Calculated properties

Task: estimate the HSE06 result for a •N≡Ga3 center near the Si3N4 interface with polar GaN surfaces (0.9 Å into the GaN from interface 2, the N face, (000-1), of GaN against Si3N4, total charge 0, reaction: N• + H2 → N-H + H) (remark: one path at one site in one model; the released atom ends up bonded, not free; an end point may not be fully relaxed; not checked against measurements).
Answer: energy of the initial state with respect to the neutral dangling bond plus free H2 0.18 eV and ΔE of reaction, isolated reactants to isolated products -0.37 eV

Task: estimate the HSE06 result for a germanium dangling bond back-bonded to three germanium atoms near the interface of GeO2 with Ge(001) (1.5 Å into the Ge from interface 2, total charge 0, reaction: Ge• + H2 → Ge-H + H) (remark: one path at one site in one model; the released atom ends up bonded, not free; not checked against measurements).
Answer: energy of the initial state with respect to the neutral dangling bond plus free H2 0.37 eV and ΔE of reaction, isolated reactants to isolated products 1.72 eV